Calculated properties

amorphous phase of InGaZnO4 (3 K/ps quench), Ga atom (with a share of the trapped electrons; neighbours O at 1.88, 1.89 and 1.92 Å; nearest metal Ga at 2.60 Å; 1.68 Å from the defect) at an O vacancy holding one H (charge -1; as H on metal; the missing O was bonded to 1 In, 1 Ga and 2 Zn; nearest metals Ga at 1.2 Å, Ga at 1.7 Å, Ga at 2.8 Å, Zn at 3.0 Å and In at 3.3 Å) by LAK ΔSCF on r2SCAN geometries (remark: not checked against measurements; a learned potential made the glass; it may ionize in a larger cell; metals trap two of the electrons, and in HSE06 such forms are almost never as stable as charge +1; without the cell's charged background, about 0.2 eV higher per unit of positive charge) => core-level Ga 2p binding-energy shift (relative to its element's mean in the defect-free film) -1.01 eV